Calculated properties

With r2SCAN, we obtain for Ru [Fm-3m] ([211] tensile deformation with full transverse and shear relaxation) (remark: past the first instability in r2SCAN) a smallest ruthenium–ruthenium separation at maximum stress between atoms that were neighbours at zero strain of 2.58 Å and a d_max(Ru–Ru) at peak stress over the neighbour pairs of the undeformed lattice of 3.04 Å.